DFT results

We ran HSE06 at r2SCAN's lattice on Ga on Al's site next to Si on Al's site in wurtzite AlN (P63mc) (charge +1, C1 symmetry) and found that its mean distance from Si to 4 N neighbours (for the defect's Si) is 1.774 Å.